DFT results

r2SCAN+rVV10 gives AlCl3/Si(111):F, with each top-layer Si bonded to a single F (coverage 0.87 × 10¹⁴ cm⁻², molecular state) (remark: an idealized termination; some Bader basins are ill defined) a total Bader charge summed over the adsorbate atoms, net of nuclear charge of 0.06 e.
r2SCAN+rVV10 predicts that butane adsorbed on α-cristobalite SiO2(101) with 4.9 single silanols per nm² (coverage 0.61 × 10¹⁴ cm⁻², molecular state) has a total Bader charge summed over the adsorbate atoms, net of nuclear charge of 0.01 e and an adsorbate-induced shift of the vacuum level of -0.08 eV.
rev-vdW-DF2 gives SiCl2SiCl3/C54-TiSi2(111) (Si-terminated, Si precoverage 8.8 nm⁻²) (slab cell with a surface area of 1.36 nm²) a q_Bader(ads) of -0.13 e, a work function change upon adsorption, ΔΦ of 0.06 eV and a top harmonic vibrational frequency of the adsorbed species of 577 1/cm.
rev-vdW-DF2 gives CH2NH2 on tetragonal MoSi2(112) with Si termination a q_Bader(ads) of -0.61 e, a work function shift on adsorption at 1 adsorbate per 1.24 nm² of -0.71 eV and a top harmonic vibrational frequency of the adsorbed species of 3387 1/cm.